Calculated properties

## Sr3Zn3Al2 (Cmcm, #63)
r2SCAN results
bulk modulus: 36 GPa

## Mg8HgZn3Te12 (P1, #1)
r2SCAN+rVV10 results
bulk modulus: 42 GPa

## Al2GeI8 (C2/m, #12)
r2SCAN+rVV10 results
bulk modulus: 10 GPa

## MgCr2F12 (P-1)
r2SCAN+U+rVV10 results
bulk modulus: 26 GPa

## Ca2MnZrO6 (P2_1/c, #14)
r2SCAN+U results
bulk modulus: 180 GPa

## Na3Fe5O9 (C2/c, #15)
r2SCAN+U+rVV10 results
bulk modulus: 97 GPa

## alpha-ThSi2
PBEsol results
bulk modulus: 116 GPa

## InTi7N8 (Fm-3m, #225)
r2SCAN results
bulk modulus: 277 GPa

## CsGaSe3 (P2_1/c, #14)
r2SCAN+rVV10 results
bulk modulus: 15 GPa

## Y5Zn2Bi (I4/mcm)
r2SCAN+rVV10 results
bulk modulus: 60 GPa

## LiIn5Te8 (P-42m, #111)
r2SCAN+rVV10 results
bulk modulus: 27 GPa

## CeRuSn (C2/m, #12)
r2SCAN+rVV10 results
bulk modulus: 93 GPa

## TmNb2Al4 (I4/mmm)
r2SCAN+rVV10 results
bulk modulus: 124 GPa

## TiNb4In (Cmmm, #65)
PBEsol results
bulk modulus: 156 GPa

## La2ZnSb4 (P-4m2)
r2SCAN results
bulk modulus: 60 GPa

## LaPdAs (P6_3/mmc, #194)
PBEsol results
bulk modulus: 103 GPa

## CdZn2S3 (Cmc2_1, #36)
r2SCAN+rVV10 results
bulk modulus: 75 GPa

## TiSnSe3 (Pnma, #62)
r2SCAN+rVV10 results
bulk modulus: 30 GPa

## Cu16Zn7TiSn8Se24S8 (P1, #1)
r2SCAN results
bulk modulus: 66 GPa

## Ba2GeAs2 (P2_1/c, #14)
r2SCAN results
bulk modulus: 36 GPa

## BiScO4 (P2/c, #13)
r2SCAN results
bulk modulus: 151 GPa

## PtIn7As8S32 (C2, #5)
r2SCAN+rVV10 results
bulk modulus: 23 GPa

## Cu3Ni4ZrO12 (Im-3)
r2SCAN results
bulk modulus: 237 GPa

## EuY (P-3m1, #164)
r2SCAN results
bulk modulus: 28 GPa